Calculations on one impact of a neutral 5 eV Cl atom on single MoS2 sheet (incident along the normal, aimed at a point 0.1 Å from the highest Mo atom, on a line that passes 1.77 Å from S at the top and 1.80 Å from S at the top, slab at 0 K) with r2SCAN molecular dynamics (remark: not checked against measurements; one trajectory, not a mean) yield a Cl kinetic energy after reflection of 1.41 eV, a ratio of outgoing to incoming kinetic energy for scattered chlorine of 28.2 %, an angle between the outgoing direction of the reflected Cl and the surface normal of 33 ° and an angle between the incident and final velocities of the scattered Cl of 147 °.